1. La₂Ir₃AgSb₄ (No. 115), In_Ir center (4-fold site), 1 out of 12: HSE06 (remark: doubtful: it includes the strain energy of another functional's geometry) energy of substitution 0.17 eV
2. Ti₁₂Cu₃Ni (No. 139): PET-OMat-S (machine-learned potential) ΔHf -0.10 eV/atom
3. MoAl₂ (No. 63), (001) slab, thickness t = 5.5 Å: HISS work function φ 4.22 eV
4. W5Mo (C2/m), (100) surface, 4.7 Å film: r²SCAN mean density of states in a window of roughly ±0.2 eV centred on EF 1.466 states/eV per atom
5. ordered Ta₀.₁₂₅Nb₀.₈₇₅P (No. 35), Ta_Nb⁰ center (site 3 of 4), 32 atoms per supercell, pure elements as reference: r²SCAN defect formation enthalpy ΔHf 0.16 eV
6. Ir2Co4Pt (C2): r²SCAN mean atomic volume 12.9 Å3/atom
7. CdSiAs₂ (No. 115), Cd_As⁰ center, simulation box of 32 atoms: vdW-DF3-opt1 mean density of states in a window of roughly ±0.4 eV centred on EF 0.230 states/eV per atom
8. TeSe (P212121), (010) surface, 9.9 Å film: LDA work function φ 5.04 eV
9. Ag₃PSe₄ (No. 121): r2SCAN+D4 mean atomic volume 24.7 Å3/atom
10. ordered Cd₀.₈Hg₀.₂Se (No. 119), (100) slab, thickness t = 8.6 Å: Stillinger-Weber (force field) surface energy γ 0.73 J m⁻²
11. Ca₂Mg₄Zn (No. 166): GGA-PBEsol mean density of states in a window of roughly ±0.2 eV centred on EF 0.534 states/eV per atom, second-order elastic constant C11 67.89 GPa, second-order elastic constant C12 19.89 GPa, second-order elastic constant C13 11.25 GPa, second-order elastic constant C33 70.54 GPa, second-order elastic constant C44 1.60 GPa
12. Sr₂TiPtO₆ (No. 87): HSE06 mean atomic volume 12.0 Å3/atom